When Mo<sub>3</sub>S<sub>4</sub>Se<sub>4</sub>Ta [P3m1, #156] is calculated with rVV10, the C<sub>33</sub> is 57.75 GPa, the C<sub>44</sub> is 11.85 GPa and the Voigt-Reuss-Hill Poisson ratio ν<sub>VRH</sub> is 0.261. We ran HISS+SOC on CdHg<sub>5</sub>Se<sub>3</sub>Te<sub>3</sub> [P3m1, #156] (remark: doubtful: the gap is so narrow that the bands may be crossed or inverted) and found that its calculated band gap is 0.13 eV. When B<sub>2</sub>BaMgO<sub>5</sub> [C2, #5] (biaxially strained by -0.5% in the (100) plane) is calculated with r2SCAN (remark: without LO-TO splitting), the highest-frequency Γ mode without LO–TO splitting is 1380 cm⁻¹. We ran PBEsol on AuNiTe [F-43m, #216] and found that its intrinsic resistivity at 300 K is 36.6 uOhm cm. When Heusler-type Mn<sub>3</sub>Si is calculated with HISS, the electronic density of states near the Fermi level (within about 0.2 eV) is 0.423 states/eV per atom, the spin polarization near E<sub>F</sub> is -60.96 % and the highest spin moment of any atom is 4.333 Bohr magnetons. In experiments on it, the ordered moment is 2 μB (Heusler type, for Mn, Mn I site, approximate). When Mg6SnO8 [Fm-3m] is calculated with DD-RSH-CAM, the calculated direct gap E<sub>g</sub>,dir is 7.550 eV. When BaCa<sub>3</sub>Zn<sub>2</sub> [P4mm, #99] is calculated with HISS (remark: doubtful), the electronic density of states near the Fermi level (within about 0.2 eV) is 0.833 states/eV per atom. We ran r2SCAN on InGaAl2Sb3As [Cm] and found that its electronic density of states near the Fermi level (within about 0.4 eV) is 0.447 states/eV per atom, its Voigt–Reuss–Hill shear modulus is 24.73 GPa, its Young's modulus (Voigt–Reuss–Hill average) is 65.46 GPa, its maximum phonon frequency at Γ (simulation cell) is 233.9 cm⁻¹, its Voigt-Reuss-Hill Poisson ratio ν<sub>VRH</sub> is 0.324 and its isotropic aggregate V<sub>P</sub> is 3.975 km s⁻¹. We ran revPBE0 on CrF<sub>5</sub>Li<sub>2</sub>O [Cm, #8] and found that its highest spin moment of any atom is 1.066 Bohr magnetons. When BeCdTe<sub>4</sub>Zn<sub>2</sub> [Cm, #8] is calculated with PBEsol (remark: without LO-TO splitting), the highest-frequency Γ mode without LO–TO splitting is 447 cm⁻¹. When Cd<sub>3</sub>HgS<sub>7</sub>Zn<sub>3</sub> [R3m, #160] is calculated with LDA, the formation energy per atom is -0.69 eV per atom. When Ga<sub>2</sub>O<sub>5</sub>Zn<sub>2</sub> [R3m, #160] (biaxially strained by -1.5% in the (10-10) plane) is calculated with DD-r2SCANH+SOC, the calculated direct gap E<sub>g</sub>,dir is 4.110 eV.